First-principles data

According to HSE06 hybrid DFT, F on O's site in amorphous InGaZnO4 (cooled at 270 K/ps) (mean over 4 sites with 1 In + 1 Ga around the defect's anion) (remark: a learned potential made the glass; not checked against measurements; a lower hop is often missed; one hop doesn't show how mobile it is) has a lowest E_m for one F hop, q = +1 of 1.13 eV.